Computed values

CsFeOSe (Ima2) | DFT-r2SCAN | net magnetic moment: 0.00 μB/atom
ZnBe2Pd2S5 (I-4m2) | DFT-r2SCAN | net magnetic moment: 0.00 μB/atom
Na₅InO₄ (Cc, No. 9) | DFT-r2SCAN | net magnetic moment: 0.00 μB/atom
CsNi(CN)2Cl (I4/mmm) | DFT-r2SCAN | net magnetic moment: 0.00 μB/atom
Sr₃Al₂W₂O₁₂ (P4̄m2, No. 115) | DFT-r2SCAN | net magnetic moment: 0.00 μB/atom
LiH₂PO₄·H₂O (P1, No. 1) | r²SCAN+rVV10 | net magnetic moment: 0.00 μB/atom
FeTlAs (Pmm2, No. 25) | r²SCAN+rVV10 | net magnetic moment: 0.00 μB/atom
Be₂SeI₂ (I4̄m2, No. 119) | DFT-r2SCAN | net magnetic moment: 0.00 μB/atom
NH4HPBr3 (P-1) | r²SCAN+D4 | net magnetic moment: 0.00 μB/atom
CsCl-type ZrZn | DFT-PBE | net magnetic moment: 0.00 μB/atom
LiMn2F6 (Pc) | r²SCAN+U | net magnetic moment: 0.00 μB/atom
Rb₅NaSe₃ (Amm2, No. 38) | r²SCAN+rVV10 | net magnetic moment: 0.00 μB/atom